p(2×2)-O/Ir(111) (0.25 ML, fcc hollow), Cl atom (bonded to Si, and to Ir of the surface) of intact adsorbed SiCl4, θ = 0.98 nm⁻²
functional: r²SCAN ΔSCF on r²SCAN+rVV10 geometries
remark: not checked against measurements; at best metastable, as a reacted form is lower
Cl 2p3/2 binding energy shift relative to Cl bonded to Si in gas-phase SiCl4 (work function of the adsorbate-free surface added): -1.21 eV
initial-state contribution to the Cl 2p3/2 core-level shift relative to Cl bonded to Si in gas-phase SiCl4, with the work function of the adsorbate-free surface added: 1.17 eV
final-state component ΔE_final of the Cl 2p3/2 shift from Cl bonded to Si in SiCl4 gas, after addition of the work function of the surface without adsorbate: -2.38 eV